compound & space group & method & average Sc 2p3/2 screening shift [eV] \\
\hline
monoclinic Sc$_6$Co$_2$H & P2$_1$/c & r2SCAN & 0.18 \\